Crystal & Symmetry & Method & Heat of formation [eV atom⁻¹] \\
\hline
ZrAg$_{3}$ intermetallic & No. 194 & AM05 & 0.01 \\